Simulation summary

rhombohedral AuScS2 (R-3m, no. 166) was studied in PBE, where its energy of formation equals -1.22 eV per atom.